Crystal & Case & Theory & Remark & Core-level Ti 2p3/2 binding energy (from the Fermi level, calibrated to one measured line) [eV] \\
\hline
clean TiN(100) surface & surface Ti atom (bonded to 5 N, and to O of the adsorbate; 0.2 Å above the adsorbate-free surface's top heavy atom) beside the adsorbed product of the step MoO2Cl2 → MoO2Cl* + Cl*, coverage = 0.86/nm2 & PBEsol ΔSCF on r2SCAN+rVV10 geometries & its lab check passed, but had no case like this; its calibration, in a metal, may not carry over; the product may have lower forms & 455.29 \\